Within r²SCAN with HSE06 band edges, Li_Zn in AlZn2O2N (Cmc2_1) (remark: further charges may be stable) is found to have an emission width at 300 K (electron capture at charge 0) of 0.59 eV. N_O in CaTa2O21P6 (C2/m) (Wyckoff 8j, x = 0.09, y = 0.38, z = 0.97) was studied in r²SCAN with HSE06 band edges, where its emission width at 300 K (electron capture at charge 0) equals 0.88 eV. N_Te in Ca3SrTe4 (Cmmm) (Wyckoff position 4i (0, 0.25, 0)) was studied in r²SCAN+rVV10 with HSE06 band edges, where its emission width at 300 K (electron capture at charge 0) equals 0.41 eV. Within r²SCAN with HSE06 band edges, Ni on Zn's site in HgZnS2 (Pmn21) (remark: further charges may be stable) is found to have an emission width at 300 K (electron capture at charge +1) of 0.28 eV. Within r²SCAN+rVV10 with HSE06 band edges, Si on S's site in 2H-WS2 (P63/mmc) is found to have an emission width at 300 K (hole capture at charge -2) of 0.23 eV. Ti_Al in AlAgSiSe4 (I-4) was studied in r²SCAN+rVV10 with HSE06 band edges, where its emission width at 300 K (electron capture at charge +1) equals 0.23 eV. Ni_Sc in pyrochlore Sc2Si2O7 (Fd-3m) was studied in r²SCAN with HSE06 band edges, where its emission width at 300 K (electron capture at charge 0) equals 0.60 eV. Va_As in MgCa2As2 (Cmc2_1) (Wyckoff position 4a (0, 0.18, 0.75)) was studied in r²SCAN+rVV10 with HSE06 band edges, where its emission width at 300 K (electron capture at charge +2) equals 0.34 eV. Within r²SCAN+rVV10 with HSE06 band edges, N_Se in ZnMgSe2 (R3m) (Wyckoff position 3a (0, 0, 0.62)) (remark: further charges may be stable) is found to have an emission width at 300 K (electron capture at charge 0) of 0.42 eV. Within r²SCAN with HSE06 band edges, Tm on Pt's site in PtF4 (Fdd2) (remark: further charges may be stable) is found to have an emission width at 300 K (electron capture at charge 0) of 0.52 eV. Si on N's site in alpha-Si3N4 (P31c) (site 2a at 0 0 0.29) was studied in r²SCAN with HSE06 band edges (remark: further charges may be stable), where its emission width at 300 K (hole capture at charge -1) equals 0.63 eV. Within r²SCAN with HSE06 band edges, Y_Ba in TaLaBa2O6 (C2/m) (remark: further charges may be stable) is found to have an emission width at 300 K (hole capture at charge 0) of 0.65 eV. Within r²SCAN with HSE06 band edges, Co on La's site in hexagonal La2O3 (P-3m1) is found to have an emission width at 300 K (electron capture at charge 0) of 0.67 eV. Va_Mg in CrMgO4 (Cmcm) was studied in r²SCAN with HSE06 band edges, where its emission width at 300 K (electron capture at charge -1) equals 0.52 eV. Interstitial Si in chalcopyrite ZnSiAs2 (I-42d) was studied in r²SCAN with HSE06 band edges, where its emission width at 300 K (hole capture at charge +1) equals 0.25 eV. Within r²SCAN with HSE06 band edges, C_N in Y3ONS2 (C2/m) is found to have an emission width at 300 K (hole capture at charge -1) of 0.44 eV. Within r²SCAN with HSE06 band edges, K_Ba in Nb2Ba4TeO12 (R3m) (Wyckoff position 3a (0, 0, 0.15)) (remark: further charges may be stable) is found to have an emission width at 300 K (electron capture at charge 0) of 0.65 eV. F_Cl in AuAgCl4 (C2/c) (8f (0.12, 0.02, 0.41)) was studied in r²SCAN+rVV10 with HSE06 band edges, where its emission width at 300 K (electron capture at charge +1) equals 0.32 eV. Al_Hf in ZrHfO4 (P-1) was studied in r²SCAN with HSE06 band edges, where its emission width at 300 K (electron capture at charge 0) equals 0.68 eV. Within r²SCAN with HSE06 band edges, In_i in In5RbS8 (C2/m) (remark: further charges may be stable) is found to have an emission width at 300 K (hole capture at charge +1) of 0.38 eV. Within r²SCAN with HSE06 band edges, Va_La in La3ONS2 (C2/m) (Wyckoff position 4i (0.2, 0, 0.67)) is found to have an emission width at 300 K (electron capture at charge -2) of 0.52 eV. Mg_i in TiMg6O8 (Fm-3m) was studied in r²SCAN with HSE06 band edges (remark: further charges may be stable), where its emission width at 300 K (hole capture at charge +1) equals 0.68 eV. Within r²SCAN+rVV10 with HSE06 band edges, N_Se in Sr4Se3S (P4/mmm) (at (x, y, z) = (0, 0, 0.25), Wyckoff 2g) is found to have an emission width at 300 K (electron capture at charge 0) of 0.44 eV. Within DD-RSH-CAM, Hf_Li in trigonal NbLiO3 is found to have an emission width at 300 K (hole capture at charge +2) of 0.66 eV. P_Al in α-Al2O3 was studied in r²SCAN with HSE06 band edges (remark: further charges may be stable), where its emission width at 300 K (hole capture at charge 0) equals 0.90 eV. Interstitial H in Ba3V2O8 (R-3m) was studied in r²SCAN with HSE06 band edges (remark: further charges may be stable), where its emission width at 300 K (hole capture at charge 0) equals 0.73 eV. Within r²SCAN with HSE06 band edges, C on N's site in Zn2GaPN4 (I-4) is found to have an emission width at 300 K (electron capture at charge 0) of 0.51 eV. Va_O in Ta7Cu3O19 (P6_3/m) (Wyckoff 4e, x = 0, y = 0, z = 0.16) was studied in r²SCAN with HSE06 band edges (remark: further charges may be stable), where its emission width at 300 K (hole capture at charge +1) equals 0.58 eV. Cs_Tm in ZnTmCsSe3 (Cmcm) was studied in r²SCAN+rVV10 with HSE06 band edges (remark: further charges may be stable), where its emission width at 300 K (electron capture at charge -1) equals 0.43 eV. Within r²SCAN with HSE06 band edges, S_Cl in Tm4O7BCl (P2_1/c) is found to have an emission width at 300 K (electron capture at charge 0) of 0.65 eV. Within r²SCAN with HSE06 band edges, F_O in V3AlO9 (C2/c) (8f (0.17, 0.04, 0.85)) (remark: further charges may be stable) is found to have an emission width at 300 K (hole capture at charge 0) of 0.64 eV. Within r²SCAN with HSE06 band edges, Nb_Hf in Zr3HfO8 (I-42m) is found to have an emission width at 300 K (hole capture at charge 0) of 0.63 eV.